| Formula | Space group | System | Theory | Remark | Result |
|---|---|---|---|---|---|
| zirconium disilicide (ZrSi₂) | Cmcm | point defect Na_{Si}, the lowest of the inequivalent sites | RPBE on r2SCAN geometries | not checked against measurements | solution energy of Na relative to bulk Na and bulk Si 1.91 eV |
| TiB2 | P6/mmm | Mg on Ti's site | RPBE on r2SCAN geometries | not checked against measurements; may not be converged with the cell's size | solution energy of Mg relative to bulk Mg and bulk Ti 3.08 eV |
| Ag | Fm-3m | interstitial Cl, most stable site, Cl next to 6 Ag, Cl taken from Cl2 gas | r2SCAN+rVV10 on rescaled r2SCAN geometries | not checked against measurements | energy of solution ΔE_sol (ZPE not included) 2.03 eV; solution energy including r2SCAN zero-point energy 2.06 eV |
| an extra Ga atom in amorphous SiOₓ with x = 1.75 | - | charge +1, Fermi level at mid-gap, mean over cells' lowest sites | DFT (r2SCAN) | not checked against measurements; the glass is a bond-switching model | solution energy relative to bulk Ga 1.74 eV; solution energy referenced to the isolated Ga atom -1.10 eV |
| zirconium nitride (ZrN) | Fm3̄m | point defect Ga_{Zr}, rich limits set by the pure elements or spontaneous vacancies, ignoring other compounds | DFT (r2SCAN) | not checked against measurements | dissolution energy of Ga from bulk Ga (Zr-rich) 4.19 eV; dissolution energy of Ga from bulk Ga (N-rich) 1.98 eV |
| added La atom in a-Ru₅₀Zr₅₀ | - | relaxed from the largest voids, mean over sites | RPBE on r2SCAN geometries | not checked against measurements; a learned potential made the glass | solution energy relative to bulk La 1.20 eV; solution energy at the transition state of the lowest-barrier hop (bulk La reference) 2.53 eV |
| Ti5Si3 | P63/mcm | Be on Ti's site, the lowest of the inequivalent sites | PBEsol on r2SCAN geometries | not checked against measurements | solution energy of Be relative to bulk Be and bulk Ti 1.75 eV |
| an extra Ge atom in organosilicate glass (SiCOH) with one methyl group to three Si | - | charge 0, mean over cells' lowest sites | PBEsol on r2SCAN geometries | not checked against measurements; the glass is a bond-switching model | solution energy relative to bulk Ge 2.06 eV; solution energy referenced to the isolated Ge atom -2.09 eV |
| niobium disilicide (NbSi₂) | P6₂22 | point defect Re_{Si}, rich limits set by the pure elements or spontaneous vacancies, ignoring other compounds | DFT (r2SCAN) | not checked against measurements | dissolution energy of Re from bulk Re (Nb-rich) 1.77 eV; dissolution energy of Re from bulk Re (Si-rich) 2.57 eV |
| titanium trialuminide (TiAl₃) | I4/mmm | point defect Cd_{Ti} | optB86b-vdW on r2SCAN geometries | not checked against measurements | solution energy of Cd relative to bulk Cd and bulk Ti 2.69 eV |
| tantalum diboride (TaB₂) | P6/mmm | point defect Oᵢ, most stable site, O next to 2 B, O taken from O2 gas | PBEsol on rescaled r2SCAN geometries | not checked against measurements; the real crystal is probably full of vacancies, unlike this ideal one | energy of solution ΔE_sol (ZPE not included) 1.67 eV; solution energy including r2SCAN zero-point energy 1.75 eV |
| a-Al₃O₃N | - | one Ne atom, at one cell's lowest site, centred 2.51 Å from the nearest atom of the undisturbed glass, closest contact Ne to O 2.61 Å | r2SCAN+rVV10 | not checked against measurements; a learned potential made the glass | solution energy (relative to the free gas, negative if bound) 0.10 eV; E_sol(with ZPE) − E_sol(without ZPE) 0.03 eV |
| added B atom in a-Mo₂C | - | relaxed from the largest voids, mean over sites | RPBE on r2SCAN geometries | not checked against measurements; a learned potential made the glass | solution energy relative to bulk B -0.11 eV |
| added Re atom in a-Mo₂C | - | relaxed from the largest voids, mean over sites | RPBE on r2SCAN geometries | not checked against measurements; a learned potential made the glass | solution energy relative to bulk Re 1.26 eV |
| diniobium nitride (Nb₂N) | P3̄1m | point defect Ca_{Nb} | PBEsol on r2SCAN geometries | not checked against measurements | solution energy of Ca relative to bulk Ca and bulk Nb 1.60 eV |
| TiAlN₂ | I4₁/amd | substitutional vanadium impurity at the Al site, an ordered alloy | PBEsol on r2SCAN geometries | not checked against measurements | solution energy of V relative to bulk V and bulk Al -0.58 eV |
| zirconium carbide (ZrC) | Fm3̄m | point defect Si_{C}, rich limits set by the pure elements or spontaneous vacancies, ignoring other compounds | optB86b-vdW on r2SCAN geometries | not checked against measurements | dissolution energy of Si from bulk Si (Zr-rich) 1.38 eV; dissolution energy of Si from bulk Si (C-rich) 2.57 eV |
| Ta₄N₅ | I4/m | point defect Zn_{N}, the lowest of the inequivalent sites | RPBE on r2SCAN geometries | not checked against measurements | solution energy of Zn relative to bulk Zn and N₂ 3.68 eV |
| palladium silicide (Pd₂Si) | P6̄2m | point defect Hf_{Si}, the lowest of the inequivalent sites, rich limits set by the pure elements or spontaneous vacancies, ignoring other compounds | optB86b-vdW on r2SCAN geometries | not checked against measurements | dissolution energy of Hf from bulk Hf (Pd-rich) -1.73 eV; dissolution energy of Hf from bulk Hf (Si-rich) 0.29 eV |
| added Mo atom in a-TeO₂ | - | charge +2, Fermi level at mid-gap, mean over cells' lowest sites | r2SCAN+rVV10 on r2SCAN geometries | not checked against measurements; a learned potential made the glass | solution energy relative to bulk Mo -1.42 eV; solution energy referenced to the isolated Mo atom -7.41 eV |
| Ni3Si | Pm-3m | Cr on Si's site | RPBE on r2SCAN geometries | not checked against measurements | solution energy of Cr relative to bulk Cr and bulk Si 2.00 eV |
| added P atom in a-TaB₂ | - | relaxed from the largest voids, mean over sites | DFT (r2SCAN) | not checked against measurements; a learned potential made the glass | solution energy relative to bulk P 1.27 eV |
| tungsten disilicide (WSi₂) | I4/mmm | point defect Clᵢ, most stable site, Cl next to 2 W and 6 Si, Cl taken from Cl2 gas | r2SCAN+rVV10 on rescaled r2SCAN geometries | not checked against measurements | energy of solution ΔE_sol (ZPE not included) 8.76 eV; solution energy including r2SCAN zero-point energy 8.82 eV |
| vanadium aluminum carbide (V₂AlC) | P6₃/mmc | bound B–vacancy pair, with the vacancy on the C site,, B next to 6 V, including the vacancy's formation, B taken from B2H6 with release of H2, removed C referred to the pure element | r2SCAN+rVV10 on rescaled r2SCAN geometries | not checked against measurements | energy of solution ΔE_sol (ZPE not included) 0.82 eV; solution energy including r2SCAN zero-point energy 0.51 eV |
| IrAl | Pm-3m | Fe on Ir's site | PBEsol on r2SCAN geometries | not checked against measurements; may not be converged with the cell's size | solution energy of Fe relative to bulk Fe and bulk Ir 0.54 eV |
| niobium nitride (NbN) | P6̄m2 | point defect Snᵢ | DFT (r2SCAN) | not checked against measurements; it pushes an atom of N off its site | solution energy of Sn relative to bulk Sn 14.04 eV |
| Ni₂Al₃ | P3̄m1 | point defect Pd_{Al}, the lowest of the inequivalent sites, rich limits set by the pure elements or spontaneous vacancies, ignoring other compounds | DFT (r2SCAN) | not checked against measurements | dissolution energy of Pd from bulk Pd (Ni-rich) -0.04 eV; dissolution energy of Pd from bulk Pd (Al-rich) 1.03 eV |
| added V atom in a-Ru₅₀Ti₅₀ | - | relaxed from the largest voids, mean over sites | PBEsol on r2SCAN geometries | not checked against measurements; a learned potential made the glass | solution energy relative to bulk V 0.13 eV |
| Ru2Al3 | I4/mmm | Fe on Ru's site, rich limits set by the pure elements or spontaneous vacancies, ignoring other compounds | optB86b-vdW on r2SCAN geometries | not checked against measurements | dissolution energy of Fe from bulk Fe (Ru-rich) 1.24 eV; dissolution energy of Fe from bulk Fe (Al-rich) -0.43 eV |
| OsAl | Pm3̄m | point defect Li_{Os}, rich limits set by the pure elements or spontaneous vacancies, ignoring other compounds | RPBE on r2SCAN geometries | not checked against measurements | dissolution energy of Li from bulk Li (Os-rich) 0.32 eV; dissolution energy of Li from bulk Li (Al-rich) -0.41 eV |
| niobium carbide (NbC) | Fm3̄m | point defect Snᵢ | optB86b-vdW on r2SCAN geometries | not checked against measurements; it pushes an atom of C off its site | solution energy of Sn relative to bulk Sn 11.18 eV |
| Ta4N3 | I4/mmm | interstitial C, most stable site, C next to 6 Ta, C taken from diamond | PBEsol on rescaled r2SCAN geometries | not checked against measurements | energy of solution ΔE_sol (ZPE not included) -0.49 eV |